Simulation summary

Task: estimate the RPBE result for Si on Al sites at the (211) twin boundary in θ-CuAl2 (A = 0.74 nm² per solute) (remark: not checked against measurements).
Answer: segregation energy at the most stable site, relative to a substitutional site in bulk CuAl2 (negative = favorable segregation) -0.08 eV